Within r2SCAN, YMnGe in Pnma is found to have a maximum sphere-projected spin moment of 3.84 Bohr magnetons and a ΔE (lowest non-altermagnetic order minus lowest altermagnetic order) of -26 meV per magnetic atom.